Calculated properties

| crystal | space group | theory | remark | mixing enthalpy with respect to C222 Ag2In3Sn3 and C222 Ag2Ga3Sn3 [meV atom⁻¹] |
|---|---|---|---|---|
| Ag2InGa2Sn3 | C222, no. 21 | r2SCAN+SOC | doubtful: the cell and its end members may not have kept one structure | -1.613 |